First-principles data

* Sc$_7$Y$_3$(110) surface [C2/m], 9.0 Å film: r2SCAN N(E) within ~0.2 eV of E$_F$ 2.030 states/eV per atom
* Ga$_2$Au$_2$HfBa(11$\bar{2}$0) surface [P$\bar{6}$m2], 8.9 Å film: WC vacuum work function 3.18 eV